* diamond cubic Si [Fd-3m], S on Si's site next to a vacancy of Si, charge +1, spin 1/2, about Cs symmetry, nucleus: Si with 4 Si at 2.34 to 2.38 Å, 5.91 Å from the atom with the most spin, mean of 2 alike: DD-PBE0 on HSE06 geometries net spin on the atom (in its Voronoi cell) 0.025 electrons
* monoclinic HfO₂ [P2₁/c, no. 14], Mn_{Hf}, charge -1, spin 2, about C1 symmetry, nucleus: Hf with 7 O at 2.04 to 2.27 Å, 3.3 Å from the atom with the most spin: hybrid DFT (HSE06) net spin on the atom (in its Voronoi cell) 0.004 electrons, net d spin on the atom (in its PAW sphere) 0.004 electrons
* ZrHfO₄ [Pc, no. 7], V_{O}, polar orthorhombic phase, Hf and Zr in alternate (001) planes, charge -1, spin 1/2, on the O site with 2 Hf and 2 Zr at a mean 2.19 Å, about C1 symmetry, nucleus: Zr with 6 O at 2.10 to 2.42 Å, with the most spin: r²SCAN on HSE06 geometries net spin on the atom (in its Voronoi cell) 0.286 electrons
* 4H-SiC [P63mc], F on C's site next to interstitial O, 4H polytype, charge 0, spin 1/2, on the quasi-cubic site of C, about Cs symmetry, nucleus: Si with 4 C at 1.88 to 1.92 Å, 2.85 Å from the atom with the most spin, mean of 2 alike: PBEsol on HSE06 geometries (remark: probably depends on the cell's size) net spin on the atom (in its Voronoi cell) 0.043 electrons
* alpha-quartz SiO2 [P3221], As on Si's site next to interstitial O, charge 0, spin 1/2, about C1 symmetry, nucleus: Si with 4 O at 1.60 to 1.61 Å, 3.57 Å from the atom with the most spin: hybrid DFT (HSE06) net spin on the atom (in its Voronoi cell) 0.000 electrons